single Y atom adsorbed on Fe(100) / RPBE / adatom–Fe bond length (shortest) at the most stable site 2.76 Å / adatom height at the lowest-energy site, relative to the outermost atom of the clean surface 1.77 Å / Bader partial charge at the energetically preferred site 1.02 e / abs(ms) of the adatom from Hirshfeld partitioning, lowest-energy adsorption site 0.62 μ_B